DFT results

formula, symmetry, system, method, remark, result
SrPt2As2(010) slab, P2_1/c, 6.7 Å thick film, LDA, -, density of electronic states g(E) within roughly 0.4 eV on either side of the Fermi level 0.585 states/eV per atom
TaW4S9Te, R3m, "neutral interstitial F, cell size N_atoms = 45", r2SCAN+rVV10, "doubtful: the cells may differ in a second way, such as a distortion that only some of them made, so their differences needn't come from the stated change", density of electronic states g(E) within roughly 0.4 eV on either side of the Fermi level 0.199 states/eV per atom
Ti5Nb2Au, I4/mmm, "neutral Ti vacancy (next to 8 Ti), 32-atom cell", r2SCAN, -, density of electronic states g(E) within roughly 0.4 eV on either side of the Fermi level 1.338 states/eV per atom
Zr2AgAl, P4/mmm, "neutral vacant Al site, cell size N_atoms = 32", HSEsol, -, density of electronic states g(E) within roughly 0.4 eV on either side of the Fermi level 0.665 states/eV per atom
Ti3IrRh2, P4/mmm, "Nb dopant on a Ti site (next to 8 Rh and 4 Ti), 1 out of 12", PBEsol, -, density of electronic states g(E) within roughly 0.4 eV on either side of the Fermi level 0.976 states/eV per atom
Sc15Mo3N16F2, P1, two widely spaced dopants, HSE06, -, density of electronic states g(E) within roughly 0.4 eV on either side of the Fermi level 0.236 states/eV per atom
Co3Ni7, C2/m, -, r2SCAN, -, density of electronic states g(E) within roughly 0.4 eV on either side of the Fermi level 0.983 states/eV per atom; spin polarisation near the Fermi level -71.63 %; highest spin magnetic moment among all atomic sites 2.041 Bohr magnetons
SrAg2GaSn, I4mm, -, r2SCAN, -, density of electronic states g(E) within roughly 0.4 eV on either side of the Fermi level 0.407 states/eV per atom
D019 WIr3, P6_3/mmc, "Pb dopant on a W site, 1 out of 6", r2SCAN+rVV10, -, density of electronic states g(E) within roughly 0.4 eV on either side of the Fermi level 0.464 states/eV per atom
Mg5Sc3, Cmmm, "Mn dopant on a Sc site (14-fold site), 1 out of 12", PBEsol, -, density of electronic states g(E) within roughly 0.4 eV on either side of the Fermi level 0.874 states/eV per atom; spin polarisation near the Fermi level -2.22 %; highest spin magnetic moment among all atomic sites 3.832 Bohr magnetons
Sc5Co2Ag, Fmmm, "neutral Ag-on-Co antisite defect, cell size N_atoms = 32", vdW-DF, -, density of electronic states g(E) within roughly 0.4 eV on either side of the Fermi level 1.081 states/eV per atom
ZrTiAs2Te2, Imm2, "neutral Zr-on-Ti antisite defect, cell size N_atoms = 30", LDA, -, density of electronic states g(E) within roughly 0.4 eV on either side of the Fermi level 0.221 states/eV per atom
G-phase Ti6Ni7Al16, -, "Cd dopant on an Al site (12-fold site), 1 out of 16", PBEsol, -, density of electronic states g(E) within roughly 0.4 eV on either side of the Fermi level 0.443 states/eV per atom
TiSi, Cmmm, "Zr dopant on a Ti site, 1 out of 16", PBEsol, -, density of electronic states g(E) within roughly 0.4 eV on either side of the Fermi level 0.595 states/eV per atom
Hf3Zr3C4N2, P-3m1, "neutral C-on-N antisite defect, cell size N_atoms = 36", PBEsol, -, density of electronic states g(E) within roughly 0.4 eV on either side of the Fermi level 0.184 states/eV per atom
BaGaP2O8, C2/m, "Se dopant on a P site, 1 out of 8", TASK, "doubtful: the average over energy may be far from the value at the Fermi level itself, and can even change the other way", density of electronic states g(E) within roughly 0.4 eV on either side of the Fermi level 0.620 states/eV per atom
CaRhGa3, I4mm, "Li dopant on a Ga site (8-fold site), 1 out of 15", PBEsol, -, density of electronic states g(E) within roughly 0.4 eV on either side of the Fermi level 0.491 states/eV per atom
Ta3TiCo12, Immm, -, PBEsol, -, density of electronic states g(E) within roughly 0.4 eV on either side of the Fermi level 1.239 states/eV per atom; spin polarisation near the Fermi level -32.31 %; Hill shear modulus 103.4 GPa; VRH Young's modulus 270.2 GPa; frequency of the highest optical mode at Γ in the computed cell 274.2 cm⁻¹; highest spin magnetic moment among all atomic sites 1.045 Bohr magnetons
Al4NAs3, C2, "neutral N-on-As antisite defect (site 1 of 2), cell size N_atoms = 48", HISS, -, density of electronic states g(E) within roughly 0.4 eV on either side of the Fermi level 0.070 states/eV per atom
Y2Pd5SiGe, P4mm, -, MS-PBEl, -, density of electronic states g(E) within roughly 0.4 eV on either side of the Fermi level 0.353 states/eV per atom
Hf3Mn2Ag, P4/mmm, -, SCAN, -, density of electronic states g(E) within roughly 0.4 eV on either side of the Fermi level 0.594 states/eV per atom
Ta4WMo3, Pmmm, "neutral vacant Mo site (site 2 of 2), cell size N_atoms = 32", HSE03, -, density of electronic states g(E) within roughly 0.4 eV on either side of the Fermi level 0.742 states/eV per atom
ScNbSi, P4/nmm, -, HSE06, -, density of electronic states g(E) within roughly 0.4 eV on either side of the Fermi level 0.632 states/eV per atom
Ba2Ag3GaAl4, P-4m2, -, rev-vdW-DF2, -, density of electronic states g(E) within roughly 0.4 eV on either side of the Fermi level 0.568 states/eV per atom